Computed values

With GGA-PBEsol, we obtain for the (10-10) surface of MgS (space group P63mc) (3.5 Å film) an electron affinity of 3.65 eV.